First-principles data

Within r2SCAN on HSE06 geometries, a complex of Ti on the Al site and Ca on the Al site in aluminum nitride (AlN) (charge -1, spin 1/2, about Cs symmetry, nucleus: N with 2 Al at 1.84 Å, 1 Ti at 1.90 Å and 1 Ca at 2.26 Å, 1.9 Å from the atom with the most spin) is found to have a CQ(¹⁴N) of 0.54 MHz and an atomic spin population (Voronoi partitioning) of -0.007 electrons.